Compound, Symmetry, System, Method, Remark, Result
In_4 adsorbed on F-covered α-cristobalite SiO2(101) (4.9 F/nm²), -, "lowest form found, unreacted with the surface", r2SCAN+rVV10, this method missed its lab check; rests on an intact structure that is metastable against reacting with the surface, "binding energy of one atom to the rest of the adsorbed cluster, relative to an isolated adatom (positive if bound) 1.75 eV"
InGaZnO4 in the amorphous state, -, "Ga atom (bonded to 4 O at 1.80 to 1.88 Å) (the highest in coupling of 3 such), defect-free, quenched sample 3", LAK on r2SCAN geometries, such values missed their lab check; a learned potential made the glass, ⁷¹Ga QCC (C_Q) 20.7 MHz
cubic scandium oxide, No. 206, "Zr substitutional on Sc (Zr_{Sc}), in its lowest form at each charge", r2SCAN, not checked against measurements, "minimum eigenvalue of the elastic dipole tensor P(q = +1), electron chemical potential at the VBM (positive for a defect that expands the host) 2.0 eV; middle principal elastic dipole moment at charge +1, Fermi level at VBM (sign convention: positive expands the crystal) 2.3 eV; P_max(q = +1, E_F = E_VBM), largest eigenvalue of the elastic dipole tensor (positive = expansion) 2.5 eV"
(0001)-oriented β-Si3N4 with surface concentrations of 6.0 × 10¹⁴ NH2/cm² and 6.0 × 10¹⁴ NH/cm², -, "surface N atom (bonded to 2 Si, and to Hf of the adsorbate; 1.5 Å below the adsorbate-free surface's top heavy atom) beside the adsorbed product of the step Hf-N-H* + TaCl5 → Hf-N-TaCl4* + HCl (earlier: HfCl4 binds at N-H and loses Cl as HCl, then NH3 replaces the grafted group's Cl with NH2, releasing HCl (three times)), coverage 0.67 per nm²", r2SCAN ΔSCF on r2SCAN+rVV10 geometries, "its lab check passed, but had no case like this; the product may have lower forms", "N 1s binding energy (referenced to the vacuum level of the adsorbate-free surface, calibrated to one measured line) 399.71 eV; nitrogen 1s core-electron binding energy shift (ΔCEBE) from the same level in the substrate -0.71 eV; N 1s CLS in the initial-state approximation, relative to the substrate peak -0.56 eV; N 1s XPS shift due to final-state effects, measured from the substrate's own peak -0.15 eV"
"GaN with 16.7% cation-site Sc doping in the layered-hexagonal (h-BN-type) phase, layers held planar", -, "stress-free, one quasi-random Ga40Sc8N48 cell", r2SCAN, not checked against measurements, energy above the wurtzite phase 345.3 meV per formula unit
Y–O bond rupture upon HF2⁻ attack on the Y-silicate model compound Y(OH)2(H2O)-OSi(OH)3 in aqueous media, -, "3 further explicit waters, etchant at 1 mol/L, an alternative to the lowest path found, a path on which the metal first binds the new group", ωB97M-V/SMD//B3LYP-D4, "this method missed its lab check; the metal has fewer neighbors than in many solids, so may react far more easily than its film; the metal may hold too few waters; ωB97M-V's barriers on metals are below measured ones; forms with a further bridge, which can be much lower, were left out", Gibbs energy of activation at 25 °C taken as the largest increase from the reactants or any preceding minimum 49.8 kJ mol⁻¹
gaseous AuF3, -, name: gold trifluoride, ωB97M-V//ωB97X-D3(BJ), -, weight of F-centered 2p orbitals in the vertical-ionization hole orbital 64 %; weight of Au-centered 5d orbitals in the vertical-ionization hole orbital 35 %; RMS radius of the orbital vacated by vertical ionization 1.7 Å
Rh self-diffusion in bulk fcc Rh, -, -, RPBE, the same calculation in r2SCAN missed its lab check, "activation energy of diffusion, E_a, with any defect formation energy included 3.44 eV"
amorphous Ga2O3, -, "O vacancy (charge +1; the missing O was bonded to 3 Ga; nearest metals Ga at 1.8 Å, Ga at 1.9 Å, Ga at 2.2 Å, Ga at 3.4 Å and Ga at 3.5 Å)", r2SCAN, not checked against measurements; a learned potential made the glass; this form is never the stable one in HSE06, "overall ESR hyperfine broadening from In, Ga and H nuclei (standard deviation σ) 100.5 mT; standard deviation of the full EPR spectrum due to In, Ga and H hyperfine splittings excluding the largest-contributing nucleus 8.2 mT; PR_spin (fraction of cell, ≈180 atoms) 0.028"
NH3-assisted hydrolysis of the Si–N bond in the silicon nitride cluster model Si(NH2)3-NH2 in aqueous solution, -, "3 further explicit waters, etchant at 1 mol/L, associative path", ωB97M-V/SMD//B3LYP-D4, this method missed its lab check; ωB97M-V's Si-N barriers are far below those from measured etch rates, Gibbs energy of activation at 25 °C taken as the largest increase from the reactants or any preceding minimum 70.6 kJ mol⁻¹; lg(k/s⁻¹) per bond from Eyring theory at 25 °C and c(etchant) = 1 mol/L 0.4; log_10 of the per-bond second-order Eyring rate constant (M⁻¹ s⁻¹) at 25 °C in the dilute limit 0.4
amorphous InGaO_x (In/Ga = 3/1), -, "O atom (neighbours Ga at 1.85 Å (which has 4 O), In at 2.17 Å (5 O), In at 2.23 Å (6 O), In at 2.56 Å (6 O); 2.81 Å from the defect) at interstitial H (charge -1; as H on metal; nearest metals In at 1.9 Å, In at 2.0 Å, Ga at 2.8 Å, Ga at 3.2 Å and In at 3.4 Å)", HSE06 ΔSCF on r2SCAN geometries, "not checked against measurements; a learned potential made the glass; usually not the lowest form at this charge; without the cell's charged background, about 0.2 eV higher per unit of positive charge", O 1s core-level binding energy shift relative to the O average in the defect-free film -0.05 eV
O vacancy in amorphous Ga–Zn–O with a cation ratio Ga:Zn of 5:1, -, mean over samples, HSE06 (relaxed in HSE06), a learned potential made the glass; not checked against measurements; the RPA puts such levels lower in energy, E_C − ε(+2/0) with each charge state at its lowest-energy site 0.38 eV
surface reaction Ti(NH2)Cl_ads → TiCl_ads + NH2_ads at the N/Ti-terminated (100) surface of TiN, -, -, RPBE//rev-vdW-DF2, this method puts whole depositions too far uphill, reaction energy at infinite separation of the adsorbed species 1.77 eV
wurtzite gallium nitride, -, "W in an interstitial position (W_{i}), net spin 0 μB at charge +4 and 1 μB at charge +3, in a metastable form at charge +4", r2SCAN, -, total mass-weighted distortion ΔQ (+4/+3) 2.70 amu^½ Å; maximum atomic displacement between charge states +4 and +3 0.15 Å
amorphous In-Ga-Zn oxide (In:Ga:Zn = 2:1:1), -, "O atom (neighbours Ga at 1.85 Å (which has 4 O), Zn at 1.99 Å (4 O), In at 2.07 Å (4 O); 2.1 Å from the defect) at an O vacancy (charge +2; the missing O was bonded to 2 In and 1 Zn; nearest metals In at 2.5 Å, In at 2.5 Å, Zn at 2.6 Å, Ga at 2.7 Å and Ga at 3.4 Å)", LAK ΔSCF on r2SCAN geometries, "not checked against measurements; a learned potential made the glass; without the cell's charged background, about 0.2 eV higher per unit of positive charge", O 1s core-level binding energy shift relative to the O average in the defect-free film 0.68 eV
rutile-structured TiO2 with Ti-site Te substitution (3 in 8 f.u.), -, "one quasi-random cell, stress-free, space group C2, the ideal rutile cell's axes a ≤ b, single domain at 0 K and fixed strain", r2SCAN+rVV10 with PBEsol's Born charges and ε∞, "this method missed its lab check; the cell is polar, so this may be a frozen ferroelectric's response; undoped rutile TiO2 comes out much too soft", mean static dielectric constant ε_0 63.4; static dielectric constant along a 52.9; static dielectric tensor component ε_bb 52.9; c-axis static κ 84.2
clean NiAl(110) slab, -, "Br atom (in Br3Si; bonded to Si, and to Al of the surface) of reacted SiBr4 (split into Br3Si (on Al and Ni) and Br (on Al and Ni)), coverage 1.08 per nm²", r2SCAN ΔSCF on r2SCAN+rVV10 geometries, "its lab check passed, but had no case like this; other products may be lower", bromine 3d5/2 electron binding energy below the Fermi level after calibration against a single experimental peak 69.33 eV
hydroxylated monoclinic HfO2 (-111) facet with 2.3 terminal OH and 2.3 μ-OH groups per nm², -, "surface Hf atom (bonded to 6 O, and to 2 O of the adsorbate; 1.6 Å below the adsorbate-free surface's top heavy atom) beside the adsorbed product of the step O-Hf(NEtMe)3* + O3 → O-Hf(NEtMe)2(NMeCHMe-OOOH)* (earlier: Hf(NEtMe)4 binds at O-H and loses NEtMe as HNEtMe), coverage 0.76 per nm²", PBEsol ΔSCF on r2SCAN+rVV10 geometries, "its lab check passed, but had no case like this; its calibration, in a metal, may not carry over; the product may have lower forms; less sure for a transition metal in a compound", "Hf 4f7/2 binding energy (referenced to the vacuum level of the adsorbate-free surface, calibrated to one measured line) 21.21 eV"
the reaction SiCl4* → SiCl3* + Cl* on Si-terminated C54-TiSi2(111) precovered with 8.8 Si per nm², -, 1.36 nm² cell, RPBE//rev-vdW-DF2, DFT didn't follow the whole path; it binds differently on the clean surface, "transition-state energy relative to that on the clean surface, both referenced to the gas phase 0.12 eV"
F2 on clean monoclinic ZrO2(-111), -, "coverage 0.75 per nm², reacted: split into 2 × F (on Zr), 1 F-F bond opened", r2SCAN+rVV10, -, nonlocal correlation contribution to the adsorption energy (dispersion) -0.22 eV
conversion of Al(iPr2AMD)(C2H5)2* to Al(C2H5)2* and iPr2AMD* on CoAl(110) with both Al and Co in the terminating layer, -, "iPr-amd: N,N'-diisopropylacetamidinate", rev-vdW-DF2, this method missed its lab check, forward activation barrier from the adsorbed reactant 0.05 eV; TS energy vs. gas-phase reactant -1.36 eV
cyclo-CCHCHCHCH adsorption structure on Al3Sc(111) with Al/Sc surface termination, -, -, rev-vdW-DF2, -, Bader charge on the adsorbate (net) -1.41 e; ΔΦ (after minus before adsorption) at one adsorbate per 1.16 nm² -0.24 eV; highest adsorbate normal-mode frequency (harmonic approximation) 3132 cm⁻¹
reaction Mo((CH3)3CN)2(N(CH3)2)2* → Mo((CH3)3CN)(N(CH3)2)2* + (CH3)3CN* on Mo(110) precovered with 1.7 N(CH3)2 per nm², -, 1.75 nm² cell, harmonic transition-state theory on RPBE//rev-vdW-DF2, "may be too fast, as any rise to the separated fragments isn't counted", "log10(reaction probability per collision from the gas) at 300 °C, site blocking by the layer ignored -19.0"
"tetragonal (P42/nmc) phase of ZrO2 doped with Yb on 6.25% of cation sites, with 1.56% of the O sites vacant for charge compensation", -, "stress-free, one quasi-random Zr30Yb2O63 cell", r2SCAN, the same calculation in r2SCAN+rVV10 missed its lab check, energy relative to the polar orthorhombic Pca2_1 phase 5.9 meV per formula unit
GaAs (gallium arsenide), No. 216, "manganese on the gallium sublattice at the As-core 30° Shockley partial dislocation, Burgers vector 1/6⟨112⟩, line along ⟨110⟩, glide plane (111), core structure: glide set, with its core atoms paired along the line, one defect per 16.0 Å of line", HSE06 on r2SCAN geometries, "the same calculation in r2SCAN missed its lab check in Si; includes the potential of a charged line, which depends on the cell", "dislocation binding energy of the defect with charge -1, positive if attractive 0.56 eV"
surface reaction CH3CHCH* → CH2CHCH* + H* on the Si-terminated MnP-type RhSi(011) surface (axes b < a < c), -, -, optB88-vdW//rev-vdW-DF2, not checked against measurements, reaction energy at infinite separation of the adsorbed species -0.06 eV
diamond cubic Si, Fd-3m, "Au on Si's site next to B on Si's site, charge 0, spin 1, about C1 symmetry, nucleus: Si with 4 Si at 2.35 to 2.39 Å, 3.6 Å from the atom with the most spin, mean of 2 alike", HSE06, the ground state is unsure, Voronoi spin population of the atom 0.049 electrons; net s-electron spin within the atom's projector augmented-wave sphere 0.005 electrons; local p-channel spin population (PAW-sphere projection) 0.020 electrons; d contribution to the site's PAW-sphere spin magnetisation 0.001 electrons
one Au atom on free-standing graphene with a divacancy rebuilt as three pentagons and three heptagons, -, at the transition state for passing through, r2SCAN+rVV10, -, out-of-plane distance from the centre plane of the sheet 1.13 Å; net Bader charge of Au 0.41 e; minimum Au–C separation 2.04 Å; sheet deformation energy 7.49 eV
the reaction Ru(cyclo[CCHCHCHCH])(Cp)* → Ru(Cp)* + cyclo[CCHCHCHCH]* on Al-terminated RuAl(100), -, -, RPBE//rev-vdW-DF2, this method puts whole depositions too far uphill, reaction energy at infinite separation of the adsorbed species -0.24 eV
aqueous oxidation of the Si-H bond of Si(OSiH3)(SiH3)2-H (a cluster model of silicon's native oxide) by H2O2, -, "3 further explicit waters, etchant at 1 mol/L, multistep oxidation", PBE0-D3(BJ)/SMD//B3LYP-D4, this method missed its lab check; the change with temperature is unreliable, lg(k/s⁻¹) per bond from Eyring theory at 80 °C and c(etchant) = 1 mol/L -5.0
anatase TiO2 co-doped with 2 Ga and 1 W on Ti sites per 16 formula units, -, "lowest arrangement found, stress-free, space group P-4m2", r2SCAN+rVV10, not checked against measurements, Ga effective coordination number 6; max. Ga displacement from ideal site 0.03 Å; mean tungsten–ligand distance 1.905 Å; minimum W bond distance d_min 1.883 Å; W effective coordination number 5.9; max. W displacement from ideal site 0.00 Å
diamond-cubic germanium, -, "complex formed by substitutional S and a vacancy (S_{Ge}–V_{Ge}), at the measured lattice, charge -2, atom: S with 3 Ge at 2.41 to 2.42 Å, part of the defect", r2SCAN ΔSCF, "such values missed their lab check, which had only other elements; one k-point can split like atoms by about 0.3 eV; less sure, as charge may have moved towards the hole", S 2p binding energy minus that of sulfur substituting for germanium in charge state 0 0.03 eV; final-state relaxation contribution to the S 2p BE shift (reference: S on the Ge sublattice at charge 0) 0.06 eV